Relaxed structures from a DFT study of the reaction O-AlMeCl* + H2O2 → O-AlCl(OMe)* + H2O (oxidant's insertion; following O-H* + AlMe2Cl → O-AlMeCl* + CH4; the grafted Al is bonded to one O and two OH of the surface) on hydroxylated α-Al2O3(0001), with 15.3 bridging OH per nm²

They can include metastable forms, forms that only their symmetry keeps from distorting, and reference structures, such as a clean host or a free molecule. Many lattices were held, and may come from another functional. Learned potentials proposed many of the starting structures, and made any amorphous part.

A slab (50 Al, 1 C, 1 Cl, 23 H and 84 O atoms), relaxed in r2SCAN+rVV10 with the first 35 atoms held:
159
Lattice="12.5758 0 0 -6.2879 10.891 0 0 0 22.5" pbc="T T F"
Al 0.001 0 6
Al 8.085 1.556 6
Al 3.594 3.112 6
Al -0.897 4.668 6
Al 7.187 6.224 6
Al 2.696 7.78 6
Al -1.796 9.335 6
O 11.002 0.59 6.137
O 1.299 1.069 6.137
O 3.871 1.453 6.137
O 6.511 2.146 6.137
O 9.383 2.625 6.137
O -0.621 3.009 6.137
O 2.019 3.702 6.137
O 4.892 4.181 6.137
O 7.464 4.565 6.137
O -2.472 5.258 6.137
O 0.401 5.737 6.137
O 2.972 6.121 6.137
O 5.612 6.814 6.137
O -4.091 7.293 6.137
O -1.519 7.677 6.137
O 1.121 8.369 6.137
O 3.994 8.848 6.137
O 6.565 9.233 6.137
O -3.37 9.925 6.137
O -0.498 10.404 6.137
O 2.074 10.789 6.137
Al 5.391 1.038 7.002
Al 0.899 2.594 7.002
Al 8.984 4.149 7.002
Al 4.492 5.705 7.002
Al 0.001 7.261 7.002
Al -4.49 8.817 7.002
Al 3.594 10.373 7.002
Al 2.696 0.52 7.278
Al 10.781 2.076 7.28
Al 6.288 3.63 7.278
Al 1.796 5.185 7.28
Al -2.692 6.742 7.281
Al 5.391 8.301 7.278
Al 0.897 9.854 7.277
O 4.277 0.062 8.275
O 6.789 0.554 8.269
O 9.599 0.932 8.277
O -0.217 1.625 8.278
O 2.294 2.117 8.273
O 5.106 2.487 8.272
O 7.867 3.183 8.284
O 10.379 3.673 8.278
O 0.615 4.045 8.278
O 3.378 4.736 8.278
O 5.891 5.232 8.278
O 8.695 5.598 8.286
O -1.114 6.288 8.281
O 1.398 6.781 8.275
O 4.21 7.157 8.28
O 6.967 7.847 8.283
O -3.095 8.336 8.277
O -0.282 8.708 8.275
O 2.483 9.403 8.278
O 4.993 9.896 8.278
O -4.772 10.268 8.274
Al 0.006 0.007 9.148
Al 8.085 1.549 9.145
Al 7.184 6.227 9.15
Al 2.691 7.779 9.138
Al 3.592 3.107 9.152
Al -0.895 4.666 9.157
Al -1.791 9.329 9.151
Al 5.377 1.026 9.6
Al 0.9 2.603 9.613
Al 8.979 4.152 9.611
Al 4.478 5.707 9.604
Al -0.001 7.255 9.613
Al -4.484 8.823 9.604
Al 3.593 10.378 9.609
O 3.862 1.678 10.442
O 6.704 2.015 10.43
O 4.714 4.084 10.441
O 1.309 8.267 10.45
O 6.571 9.467 10.449
O 8.365 0.121 10.463
O 11.187 0.481 10.468
O 1.112 0.969 10.462
O 9.194 2.522 10.463
O -0.624 3.236 10.462
O 2.21 3.597 10.464
O 7.434 4.796 10.488
O -2.293 5.148 10.467
O 0.219 5.629 10.473
O 2.969 6.354 10.463
O 5.784 6.698 10.489
O 8.293 7.184 10.46
O -1.521 7.899 10.46
O 3.817 8.743 10.467
O -3.183 9.814 10.461
O -0.681 10.294 10.458
Al 6.272 3.576 11.312
Al 5.416 8.32 11.349
Al 2.703 0.525 11.391
Al 10.781 2.082 11.392
Al 1.82 5.175 11.433
Al -2.691 6.742 11.39
Al 0.903 9.856 11.393
Al -0.019 0.034 11.718
Al 8.064 1.585 11.718
Al 3.566 3.149 11.73
Al -0.914 4.694 11.726
Al 7.17 6.263 11.723
Al 2.663 7.792 11.683
Al -1.816 9.358 11.719
O 5.136 2.673 12.49
O 6.936 0.454 12.588
H 4.817 0.613 12.639
O 9.598 1.113 12.569
O -0.43 1.545 12.625
O 2.454 1.996 12.603
O 7.635 3.144 12.574
O -2.055 3.565 12.596
H 8.404 3.742 12.593
O 0.616 4.213 12.576
O 3.201 4.668 12.608
O 8.69 5.769 12.568
O -1.331 6.213 12.624
O 1.542 6.685 12.588
H -0.579 6.833 12.646
O 4.235 7.308 12.61
O 6.77 7.792 12.6
O -2.949 8.226 12.594
H 7.525 8.408 12.632
O -0.273 8.886 12.563
O 2.29 9.304 12.614
O 5.146 9.766 12.603
H 3.018 9.95 12.641
O -4.772 10.438 12.563
O -2.217 10.878 12.613
H 0.323 2.163 12.658
O 6 5.223 12.781
H 5.281 2.847 13.441
H 4.233 7.869 13.398
H -2.591 7.958 13.445
H 5.582 9.497 13.419
H 7.234 0.242 13.476
H 9.771 1.339 13.483
H 2.826 1.767 13.461
H -1.703 3.302 13.451
H 0.815 4.404 13.494
H 6.494 4.713 13.45
H 8.861 5.99 13.485
H 1.809 6.523 13.499
H -0.109 9.124 13.476
H -4.596 10.701 13.468
Al 4.314 5.531 13.636
H 3.012 7.489 15.002
Cl 5.077 3.893 15.187
C 3.613 6.584 15.185
H 3.019 5.93 15.835
H 4.453 6.901 15.818

A slab (50 Al, 1 C, 1 Cl, 23 H and 84 O atoms), relaxed in r2SCAN+rVV10 with the first 35 atoms held:
159
Lattice="12.5758 0 0 -6.2879 10.891 0 0 0 22.5" pbc="T T F"
Al 0.001 0 6
Al 8.085 1.556 6
Al 3.594 3.112 6
Al -0.897 4.668 6
Al 7.187 6.224 6
Al 2.696 7.78 6
Al -1.796 9.335 6
O 11.002 0.59 6.137
O 1.299 1.069 6.137
O 3.871 1.453 6.137
O 6.511 2.146 6.137
O 9.383 2.625 6.137
O -0.621 3.009 6.137
O 2.019 3.702 6.137
O 4.892 4.181 6.137
O 7.464 4.565 6.137
O -2.472 5.258 6.137
O 0.401 5.737 6.137
O 2.972 6.121 6.137
O 5.612 6.814 6.137
O -4.091 7.293 6.137
O -1.519 7.677 6.137
O 1.121 8.369 6.137
O 3.994 8.848 6.137
O 6.565 9.233 6.137
O -3.37 9.925 6.137
O -0.498 10.404 6.137
O 2.074 10.789 6.137
Al 5.391 1.038 7.002
Al 0.899 2.594 7.002
Al 8.984 4.149 7.002
Al 4.492 5.705 7.002
Al 0.001 7.261 7.002
Al -4.49 8.817 7.002
Al 3.594 10.373 7.002
Al 2.695 0.517 7.28
Al 10.778 2.072 7.28
Al 6.292 3.63 7.279
Al 1.797 5.191 7.276
Al -2.695 6.744 7.277
Al 5.39 8.298 7.28
Al 0.9 9.855 7.279
O 4.273 0.072 8.284
O 6.786 0.56 8.278
O 9.6 0.932 8.278
O -0.213 1.622 8.282
O 2.295 2.117 8.285
O 5.107 2.489 8.284
O 7.872 3.174 8.282
O 10.384 3.666 8.278
O 0.617 4.042 8.283
O 3.38 4.728 8.276
O 5.891 5.219 8.277
O 8.703 5.594 8.278
O -1.12 6.294 8.269
O 1.398 6.786 8.272
O 4.212 7.153 8.27
O 6.975 7.843 8.275
O -3.094 8.341 8.273
O -0.288 8.716 8.276
O 2.477 9.404 8.275
O 4.991 9.894 8.274
O -4.775 10.269 8.279
Al 3.599 3.113 9.142
Al -0.907 4.672 9.142
Al 8.09 1.551 9.156
Al 7.195 6.219 9.15
Al 2.701 7.788 9.161
Al -1.802 9.337 9.154
Al 6.285 10.884 9.153
Al 5.392 1.035 9.613
Al 0.893 2.585 9.6
Al 8.983 4.142 9.615
Al 4.509 5.71 9.596
Al -0.012 7.287 9.594
Al -4.496 8.807 9.609
Al 3.589 10.365 9.615
O 0.188 5.639 10.418
O 2.98 6.332 10.417
O 5.816 6.694 10.441
O 8.358 0.123 10.459
O 11.189 0.474 10.469
O 1.107 0.963 10.475
O 3.856 1.683 10.471
O 6.694 2.035 10.468
O 9.206 2.517 10.474
O -0.604 3.222 10.481
O 2.212 3.61 10.477
O 4.696 4.081 10.487
O 7.463 4.781 10.464
O -2.279 5.13 10.467
O 8.312 7.178 10.46
O -1.526 7.905 10.456
O 1.304 8.248 10.462
O 3.797 8.733 10.451
O 6.557 9.447 10.455
O -3.188 9.81 10.461
O -0.688 10.299 10.468
Al 1.767 5.266 11.239
Al 2.684 0.503 11.372
Al 10.79 2.064 11.409
Al 6.302 3.624 11.4
Al -2.679 6.732 11.388
Al 5.377 8.271 11.39
Al 0.908 9.846 11.39
Al 8.068 1.571 11.728
Al 3.59 3.124 11.706
Al -0.889 4.676 11.719
Al 7.174 6.237 11.716
Al -1.815 9.358 11.728
Al 6.244 10.853 11.723
Al 2.654 7.765 11.772
O 4.237 7.307 12.489
O -4.763 10.444 12.546
O 4.043 0.006 12.615
O 6.934 0.442 12.601
H 4.806 0.61 12.649
O 9.608 1.107 12.568
O 2.379 2.059 12.609
O 5.106 2.644 12.57
O 7.657 3.094 12.627
H 1.068 3.39 12.579
O -1.974 3.545 12.627
O 0.742 4.302 12.556
O 6.019 5.113 12.588
O 8.718 5.755 12.56
O -1.285 6.201 12.6
O 1.616 6.573 12.61
H -0.532 6.819 12.633
O 6.774 7.753 12.609
O -2.932 8.215 12.61
H 7.532 8.36 12.631
O -0.274 8.876 12.558
O 2.259 9.311 12.621
O 5.112 9.743 12.587
O -0.45 1.454 12.673
H 8.395 3.726 12.666
H 4.042 5.185 12.739
H 3.037 9.895 12.659
H 0.397 1.888 12.812
O 3.234 4.619 12.763
H 7.301 0.157 13.443
H -2.547 7.935 13.446
H 9.783 1.311 13.487
H 2.726 1.775 13.463
H 5.29 2.862 13.485
H -1.625 3.311 13.491
H 6.308 4.91 13.482
H 8.872 5.995 13.476
H 4.348 7.275 13.451
H -0.059 9.044 13.476
H 5.383 9.44 13.457
H -4.553 10.514 13.476
Al 1.982 5.465 13.942
H -0.213 4.952 15.12
Cl 3.562 6.409 15.249
H 0.873 3.588 15.308
C 0.832 4.686 15.329
H 1.07 5.001 16.348

A slab (50 Al, 1 C, 1 Cl, 25 H and 86 O atoms), relaxed in r2SCAN+rVV10 with the first 35 atoms held:
163
Lattice="12.5758 0 0 -6.2879 10.891 0 0 0 22.5" pbc="T T F"
Al 0.001 0 6
Al 8.085 1.556 6
Al 3.594 3.112 6
Al -0.897 4.668 6
Al 7.187 6.224 6
Al 2.696 7.78 6
Al -1.796 9.335 6
O 11.002 0.59 6.137
O 1.299 1.069 6.137
O 3.871 1.453 6.137
O 6.511 2.146 6.137
O 9.383 2.625 6.137
O -0.621 3.009 6.137
O 2.019 3.702 6.137
O 4.892 4.181 6.137
O 7.464 4.565 6.137
O -2.472 5.258 6.137
O 0.401 5.737 6.137
O 2.972 6.121 6.137
O 5.612 6.814 6.137
O -4.091 7.293 6.137
O -1.519 7.677 6.137
O 1.121 8.369 6.137
O 3.994 8.848 6.137
O 6.565 9.233 6.137
O -3.37 9.925 6.137
O -0.498 10.404 6.137
O 2.074 10.788 6.137
Al 5.39 1.038 7.002
Al 0.899 2.594 7.002
Al 8.984 4.149 7.002
Al 4.492 5.705 7.002
Al 0.001 7.261 7.002
Al -4.49 8.817 7.002
Al 3.594 10.373 7.002
Al 2.696 0.521 7.279
Al 10.781 2.076 7.281
Al 6.287 3.629 7.278
Al 1.796 5.185 7.28
Al -2.691 6.742 7.28
Al 5.39 8.301 7.277
Al 0.897 9.854 7.278
O 4.277 0.061 8.277
O 6.789 0.554 8.271
O 9.599 0.932 8.279
O -0.217 1.625 8.28
O 2.295 2.116 8.274
O 5.107 2.487 8.271
O 7.867 3.183 8.286
O 10.379 3.672 8.279
O 0.615 4.043 8.278
O 3.378 4.737 8.279
O 5.89 5.235 8.278
O 8.696 5.597 8.284
O -1.114 6.288 8.281
O 1.398 6.78 8.275
O 4.211 7.159 8.282
O 6.966 7.847 8.284
O -3.095 8.336 8.278
O -0.283 8.708 8.275
O 2.485 9.403 8.281
O 4.992 9.895 8.282
O -4.773 10.267 8.276
Al 0.006 0.008 9.149
Al 8.084 1.549 9.148
Al 7.188 6.226 9.141
Al 2.69 7.778 9.14
Al 3.594 3.106 9.155
Al -0.895 4.666 9.159
Al -1.79 9.329 9.153
Al 5.378 1.027 9.601
Al 0.9 2.604 9.615
Al 8.981 4.15 9.611
Al 4.478 5.705 9.606
Al -0.002 7.253 9.615
Al -4.482 8.822 9.6
Al 3.592 10.38 9.611
O 3.866 1.678 10.446
O 6.702 2.015 10.437
O 4.718 4.079 10.437
O 1.308 8.27 10.447
O 8.365 0.121 10.466
O 11.187 0.48 10.472
O 1.113 0.968 10.464
O 9.193 2.521 10.466
O -0.624 3.234 10.466
O 2.211 3.596 10.462
O 7.429 4.794 10.48
O -2.294 5.146 10.468
O 0.218 5.625 10.468
O 2.976 6.361 10.464
O 5.777 6.704 10.498
O 8.293 7.18 10.456
O -1.522 7.898 10.463
O 3.817 8.744 10.481
O 6.571 9.465 10.452
O -3.185 9.812 10.463
O -0.683 10.294 10.46
Al 6.268 3.58 11.326
Al 5.407 8.327 11.347
Al 2.707 0.529 11.392
Al 10.78 2.083 11.398
Al 1.824 5.175 11.433
Al -2.691 6.738 11.397
Al 0.899 9.856 11.392
Al -0.017 0.04 11.719
Al 8.062 1.585 11.722
Al 3.569 3.156 11.735
Al -0.909 4.693 11.728
Al 7.167 6.243 11.702
Al 2.656 7.791 11.69
Al -1.817 9.355 11.722
O 5.135 2.671 12.502
H 7.558 8.454 12.514
O 6.938 0.45 12.594
H 4.817 0.608 12.647
O 9.596 1.113 12.575
O -0.43 1.544 12.631
O 2.455 1.997 12.602
O 7.632 3.143 12.578
O -2.054 3.566 12.6
H 8.401 3.741 12.596
O 0.62 4.213 12.58
O 3.22 4.681 12.584
O 8.683 5.768 12.561
O -1.331 6.211 12.624
O 1.525 6.684 12.56
H -0.58 6.832 12.643
O 6.815 7.816 12.57
O -2.954 8.224 12.595
O -0.275 8.886 12.566
O 2.287 9.306 12.618
O 5.152 9.764 12.606
H 3.012 9.956 12.638
O -4.769 10.434 12.559
O -2.219 10.876 12.616
H 0.32 2.165 12.666
O 4.226 7.326 12.675
O 5.981 5.232 12.766
H 5.287 2.859 13.445
H 4.213 7.928 13.434
H 5.57 9.529 13.441
H 7.263 0.213 13.466
H 9.764 1.354 13.487
H 2.823 1.763 13.46
H -1.702 3.31 13.457
H 0.818 4.421 13.495
H 6.484 4.777 13.466
H 8.828 5.913 13.499
H 1.762 6.522 13.481
H -2.613 7.952 13.452
H -0.118 9.127 13.48
H -4.585 10.668 13.471
Al 4.256 5.593 13.674
H 7.143 7.363 14.114
O 7.188 6.976 15.027
H 2.686 7.38 15
C 3.051 6.348 15.116
Cl 5.036 3.923 15.227
H 2.161 5.703 15.211
O 5.738 6.853 15.205
H 5.698 6.04 15.747
H 3.494 6.312 16.116

A slab (50 Al, 1 C, 1 Cl, 25 H and 86 O atoms), relaxed in r2SCAN+rVV10 with the first 35 atoms held:
163
Lattice="12.5758 0 0 -6.2879 10.891 0 0 0 22.5" pbc="T T F"
Al 0.001 0 6
Al 8.085 1.556 6
Al 3.594 3.112 6
Al -0.897 4.668 6
Al 7.187 6.224 6
Al 2.696 7.78 6
Al -1.796 9.335 6
O 11.002 0.59 6.137
O 1.299 1.069 6.137
O 3.871 1.453 6.137
O 6.511 2.146 6.137
O 9.383 2.625 6.137
O -0.621 3.009 6.137
O 2.019 3.702 6.137
O 4.892 4.181 6.137
O 7.464 4.565 6.137
O -2.472 5.258 6.137
O 0.401 5.737 6.137
O 2.972 6.121 6.137
O 5.612 6.814 6.137
O -4.091 7.293 6.137
O -1.519 7.677 6.137
O 1.121 8.369 6.137
O 3.994 8.848 6.137
O 6.565 9.233 6.137
O -3.37 9.925 6.137
O -0.498 10.404 6.137
O 2.074 10.788 6.137
Al 5.39 1.038 7.002
Al 0.899 2.594 7.002
Al 8.984 4.149 7.002
Al 4.492 5.705 7.002
Al 0.001 7.261 7.002
Al -4.49 8.817 7.002
Al 3.594 10.373 7.002
Al 2.696 0.52 7.279
Al 10.781 2.076 7.281
Al 6.288 3.629 7.277
Al 1.796 5.186 7.28
Al -2.691 6.742 7.28
Al 5.39 8.301 7.277
Al 0.897 9.854 7.278
O 4.277 0.062 8.278
O 6.789 0.555 8.271
O 9.6 0.932 8.277
O -0.216 1.624 8.279
O 2.296 2.115 8.275
O 5.106 2.487 8.273
O 7.867 3.182 8.283
O 10.38 3.672 8.279
O 0.616 4.043 8.278
O 3.378 4.736 8.278
O 5.889 5.233 8.276
O 8.697 5.598 8.28
O -1.113 6.288 8.281
O 1.398 6.78 8.273
O 4.21 7.157 8.279
O 6.966 7.848 8.28
O -3.095 8.337 8.276
O -0.284 8.708 8.275
O 2.484 9.403 8.278
O 4.993 9.895 8.28
O -4.773 10.267 8.276
Al 0.005 0.007 9.15
Al 8.087 1.55 9.147
Al 7.187 6.227 9.136
Al 2.69 7.778 9.135
Al 3.592 3.108 9.153
Al -0.894 4.667 9.159
Al -1.791 9.327 9.156
Al 5.379 1.024 9.601
Al 0.9 2.601 9.615
Al 8.983 4.152 9.61
Al 4.478 5.708 9.602
Al -0.005 7.254 9.615
Al -4.482 8.824 9.602
Al 3.593 10.378 9.61
O 6.699 2.017 10.439
O 4.714 4.08 10.443
O 1.308 8.268 10.443
O 8.365 0.123 10.462
O 11.188 0.48 10.47
O 1.114 0.965 10.464
O 3.869 1.679 10.453
O 9.192 2.522 10.464
O -0.623 3.235 10.465
O 2.209 3.594 10.467
O 7.431 4.796 10.468
O -2.292 5.148 10.466
O 0.222 5.629 10.472
O 2.972 6.352 10.462
O 5.782 6.707 10.488
O 8.294 7.185 10.452
O -1.525 7.897 10.463
O 3.816 8.74 10.471
O 6.571 9.463 10.454
O -3.182 9.813 10.463
O -0.682 10.293 10.461
Al 6.273 3.586 11.311
Al 2.705 0.518 11.392
Al 10.78 2.083 11.397
Al 1.816 5.176 11.443
Al -2.691 6.734 11.414
Al 5.409 8.325 11.355
Al 0.902 9.858 11.389
Al -0.017 0.037 11.721
Al 8.063 1.591 11.722
Al 3.565 3.138 11.729
Al -0.913 4.693 11.727
Al 7.185 6.263 11.689
Al 2.65 7.789 11.676
Al -1.814 9.347 11.728
O 5.135 2.69 12.523
O 6.939 0.454 12.594
H 4.828 0.593 12.649
O 9.595 1.116 12.572
O -0.431 1.543 12.63
O 2.454 1.986 12.603
O 7.631 3.154 12.574
O -2.059 3.566 12.59
H 8.395 3.761 12.599
O 0.613 4.214 12.588
O 3.206 4.651 12.601
O 8.682 5.77 12.56
O -1.321 6.211 12.623
O 1.564 6.679 12.604
O 4.24 7.311 12.631
O 6.787 7.794 12.609
O -2.958 8.225 12.593
H 7.538 8.422 12.597
O -0.263 8.883 12.555
O 2.294 9.306 12.607
O 5.141 9.768 12.596
H 3.027 9.947 12.63
O -4.771 10.43 12.563
O -2.215 10.871 12.618
H 0.314 2.17 12.674
O 5.991 5.237 12.726
H -0.568 6.828 12.651
H 6.495 4.769 13.417
H 4.121 7.837 13.443
H 5.536 9.513 13.436
H 7.271 0.201 13.459
H 9.773 1.347 13.485
H 2.822 1.74 13.457
H 5.31 2.876 13.457
H -1.73 3.33 13.462
H 0.782 4.49 13.491
H 8.722 5.989 13.504
H 1.935 6.571 13.503
H -2.68 7.954 13.474
H -0.084 9.064 13.478
H -4.589 10.667 13.474
Al 4.294 5.579 13.573
H 7.172 7.151 14.369
O 3.375 6.559 14.745
O 7.699 6.693 15.05
Cl 5.187 4.235 15.248
H 7.092 6.066 15.467
H 2.487 5.284 16.136
C 2.949 6.277 16.058
H 2.209 7.027 16.362
H 3.781 6.305 16.77

A slab (50 Al, 1 C, 1 Cl, 25 H and 86 O atoms), relaxed in r2SCAN+rVV10 with the first 35 atoms held:
163
Lattice="12.5758 0 0 -6.2879 10.891 0 0 0 22.5" pbc="T T F"
Al 0.001 0 6
Al 8.085 1.556 6
Al 3.594 3.112 6
Al -0.897 4.668 6
Al 7.187 6.224 6
Al 2.696 7.78 6
Al -1.796 9.335 6
O 11.002 0.59 6.137
O 1.299 1.069 6.137
O 3.871 1.453 6.137
O 6.511 2.146 6.137
O 9.383 2.625 6.137
O -0.621 3.009 6.137
O 2.019 3.702 6.137
O 4.892 4.181 6.137
O 7.464 4.565 6.137
O -2.472 5.258 6.137
O 0.401 5.737 6.137
O 2.972 6.121 6.137
O 5.612 6.814 6.137
O -4.091 7.293 6.137
O -1.519 7.677 6.137
O 1.121 8.369 6.137
O 3.994 8.848 6.137
O 6.565 9.233 6.137
O -3.37 9.925 6.137
O -0.498 10.404 6.137
O 2.074 10.788 6.137
Al 5.39 1.038 7.002
Al 0.899 2.594 7.002
Al 8.984 4.149 7.002
Al 4.492 5.705 7.002
Al 0.001 7.261 7.002
Al -4.49 8.817 7.002
Al 3.594 10.373 7.002
Al 2.697 0.521 7.28
Al 10.781 2.077 7.281
Al 6.287 3.629 7.278
Al 1.796 5.185 7.28
Al -2.691 6.742 7.279
Al 5.389 8.3 7.277
Al 0.896 9.854 7.278
O 4.276 0.061 8.276
O 6.789 0.554 8.271
O 9.599 0.932 8.278
O -0.216 1.625 8.278
O 2.295 2.117 8.274
O 5.107 2.486 8.27
O 7.868 3.182 8.282
O 10.38 3.672 8.279
O 0.615 4.044 8.278
O 3.378 4.737 8.279
O 5.89 5.235 8.277
O 8.698 5.598 8.28
O -1.115 6.288 8.281
O 1.397 6.779 8.273
O 4.211 7.159 8.28
O 6.966 7.847 8.283
O -3.096 8.335 8.278
O -0.284 8.707 8.274
O 2.485 9.402 8.279
O 4.993 9.895 8.281
O -4.774 10.267 8.276
Al 0.006 0.01 9.147
Al 8.083 1.55 9.148
Al 7.189 6.224 9.134
Al 2.689 7.777 9.135
Al 3.594 3.106 9.157
Al -0.894 4.666 9.16
Al -1.792 9.33 9.153
Al 5.378 1.029 9.603
Al 0.902 2.605 9.615
Al 8.982 4.147 9.61
Al 4.476 5.704 9.606
Al -0.005 7.252 9.615
Al -4.482 8.822 9.602
Al 3.592 10.38 9.608
O 3.863 1.678 10.444
O 6.702 2.019 10.438
O 4.716 4.076 10.434
O 1.307 8.27 10.442
O 8.364 0.119 10.462
O 11.189 0.479 10.468
O 1.113 0.967 10.462
O 9.195 2.519 10.463
O -0.623 3.234 10.465
O 2.211 3.598 10.467
O 7.434 4.789 10.468
O -2.296 5.146 10.469
O 0.219 5.624 10.469
O 2.974 6.361 10.462
O 5.775 6.706 10.496
O 8.288 7.18 10.458
O -1.526 7.898 10.463
O 3.816 8.743 10.478
O 6.573 9.462 10.456
O -3.186 9.813 10.463
O -0.685 10.293 10.458
Al 6.263 3.586 11.337
Al 5.407 8.328 11.342
Al 2.708 0.53 11.392
Al 10.78 2.081 11.396
Al 1.829 5.174 11.441
Al -2.693 6.735 11.402
Al 0.896 9.856 11.388
Al -0.012 0.04 11.715
Al 8.061 1.584 11.719
Al 3.571 3.161 11.739
Al -0.907 4.693 11.729
Al 7.17 6.227 11.684
Al 2.648 7.787 11.68
Al -1.82 9.355 11.723
O 5.132 2.649 12.503
O 6.94 0.447 12.59
H 4.811 0.613 12.648
O 9.598 1.108 12.569
O -0.43 1.543 12.628
O 2.453 2 12.601
O 7.64 3.136 12.583
O -2.054 3.564 12.596
H 8.409 3.735 12.606
O 0.622 4.212 12.584
O 3.233 4.688 12.596
O 8.674 5.769 12.569
O -1.331 6.211 12.624
O 1.525 6.682 12.566
H -0.577 6.828 12.646
O 6.795 7.78 12.594
O -2.962 8.224 12.596
H 7.563 8.389 12.623
O -0.275 8.883 12.559
O 2.288 9.304 12.613
O 5.151 9.767 12.599
H 3.008 9.96 12.626
O -4.772 10.434 12.567
O -2.221 10.875 12.615
H 0.318 2.167 12.667
O 5.979 5.172 12.698
O 4.214 7.336 12.684
H 5.278 2.847 13.444
H 6.503 4.758 13.407
H 4.119 7.96 13.42
H 7.257 0.209 13.465
H 9.765 1.346 13.482
H 2.817 1.774 13.463
H -1.708 3.314 13.457
H 0.819 4.429 13.497
H 8.767 5.968 13.504
H 1.796 6.517 13.48
H -2.622 7.952 13.453
H -0.103 9.094 13.478
H 5.546 9.568 13.453
H -4.591 10.706 13.468
Al 4.253 5.607 13.72
H 6.286 7.292 13.971
O 5.839 6.861 14.771
H 2.65 7.39 15.039
C 3.022 6.357 15.137
Cl 4.992 3.906 15.233
H 2.136 5.72 15.291
O 6.988 6.142 15.317
H 6.522 5.316 15.592
H 3.545 6.329 16.098

A slab (50 Al, 1 C, 1 Cl, 25 H and 86 O atoms), relaxed in r2SCAN+rVV10 with the first 35 atoms held:
163
Lattice="12.5758 0 0 -6.2879 10.891 0 0 0 22.5" pbc="T T F"
Al 0.001 0 6
Al 8.085 1.556 6
Al 3.594 3.112 6
Al -0.897 4.668 6
Al 7.187 6.224 6
Al 2.696 7.78 6
Al -1.796 9.335 6
O 11.002 0.59 6.137
O 1.299 1.069 6.137
O 3.871 1.453 6.137
O 6.511 2.146 6.137
O 9.383 2.625 6.137
O -0.621 3.009 6.137
O 2.019 3.702 6.137
O 4.892 4.181 6.137
O 7.464 4.565 6.137
O -2.472 5.258 6.137
O 0.401 5.737 6.137
O 2.972 6.121 6.137
O 5.612 6.814 6.137
O -4.091 7.293 6.137
O -1.519 7.677 6.137
O 1.121 8.369 6.137
O 3.994 8.848 6.137
O 6.565 9.233 6.137
O -3.37 9.925 6.137
O -0.498 10.404 6.137
O 2.074 10.788 6.137
Al 5.39 1.038 7.002
Al 0.899 2.594 7.002
Al 8.984 4.149 7.002
Al 4.492 5.705 7.002
Al 0.001 7.261 7.002
Al -4.49 8.817 7.002
Al 3.594 10.373 7.002
Al 2.696 0.521 7.28
Al 10.781 2.076 7.28
Al 6.287 3.629 7.278
Al 1.797 5.185 7.28
Al -2.691 6.742 7.279
Al 5.389 8.301 7.277
Al 0.897 9.854 7.277
O 4.276 0.062 8.276
O 6.789 0.554 8.27
O 9.599 0.932 8.277
O -0.216 1.625 8.278
O 2.295 2.116 8.275
O 5.106 2.487 8.271
O 7.868 3.182 8.283
O 10.38 3.672 8.278
O 0.616 4.043 8.277
O 3.378 4.737 8.278
O 5.891 5.234 8.278
O 8.697 5.598 8.283
O -1.114 6.288 8.28
O 1.398 6.78 8.273
O 4.212 7.158 8.281
O 6.966 7.847 8.284
O -3.096 8.335 8.278
O -0.284 8.708 8.273
O 2.484 9.403 8.278
O 4.993 9.895 8.281
O -4.774 10.266 8.277
Al 8.084 1.549 9.146
Al 7.187 6.225 9.138
Al 2.69 7.778 9.138
Al 0.005 0.009 9.15
Al 3.594 3.107 9.157
Al -0.893 4.665 9.157
Al -1.791 9.33 9.152
Al 5.376 1.029 9.602
Al 0.903 2.602 9.615
Al 8.983 4.148 9.609
Al 4.477 5.706 9.607
Al -0.001 7.253 9.613
Al -4.483 8.823 9.603
Al 3.592 10.379 9.608
O 3.864 1.68 10.445
O 6.702 2.018 10.435
O 4.717 4.08 10.436
O 1.305 8.27 10.445
O 8.365 0.121 10.462
O 11.189 0.48 10.465
O 1.112 0.965 10.465
O 9.195 2.521 10.463
O -0.623 3.233 10.463
O 2.212 3.598 10.464
O 7.434 4.791 10.476
O -2.292 5.145 10.465
O 0.218 5.624 10.467
O 2.972 6.36 10.46
O 5.78 6.703 10.5
O 8.291 7.18 10.46
O -1.522 7.899 10.46
O 3.811 8.74 10.471
O 6.571 9.458 10.457
O -3.185 9.813 10.463
O -0.684 10.294 10.457
Al 6.265 3.58 11.328
Al 5.399 8.324 11.343
Al 2.705 0.531 11.395
Al 10.781 2.079 11.393
Al 1.828 5.176 11.434
Al -2.685 6.74 11.388
Al 0.897 9.857 11.388
Al -0.017 0.03 11.723
Al 8.061 1.585 11.717
Al 3.57 3.164 11.741
Al -0.907 4.69 11.725
Al 7.177 6.23 11.694
Al 2.649 7.789 11.688
Al -1.819 9.359 11.72
O 5.133 2.667 12.504
O 6.936 0.452 12.587
H 4.813 0.616 12.648
O 9.595 1.113 12.571
O -0.43 1.54 12.629
O 2.453 2.001 12.603
O 7.637 3.141 12.577
O -2.051 3.563 12.599
H 8.407 3.737 12.596
O 0.622 4.21 12.578
O 3.227 4.693 12.593
O 8.693 5.764 12.561
O -1.33 6.211 12.622
O 1.514 6.683 12.562
H -0.572 6.823 12.645
O 6.799 7.782 12.599
O -2.954 8.223 12.595
H 7.549 8.414 12.627
O -0.277 8.887 12.562
O 2.283 9.308 12.614
O 5.136 9.763 12.578
H 3.013 9.952 12.625
O -4.77 10.431 12.566
O -2.219 10.878 12.615
H 0.322 2.158 12.664
O 5.992 5.212 12.746
O 4.201 7.325 12.671
H 5.263 2.872 13.45
H -1.688 3.3 13.449
H 6.467 4.719 13.441
H 4.209 7.942 13.424
H -2.593 7.953 13.443
H 7.253 0.221 13.464
H 9.76 1.359 13.482
H 2.817 1.775 13.465
H 0.826 4.413 13.492
H 8.885 5.938 13.483
H 1.782 6.507 13.472
H -0.113 9.124 13.476
H 5.404 9.559 13.481
H -4.601 10.687 13.474
Al 4.258 5.599 13.717
H 6.33 7.296 13.962
O 5.833 6.95 14.784
H 2.498 7.288 15.079
Cl 5.023 3.95 15.194
C 2.995 6.305 15.157
O 5.202 8.213 15.168
H 2.184 5.572 15.294
H 4.428 7.852 15.637
H 3.492 6.276 16.139
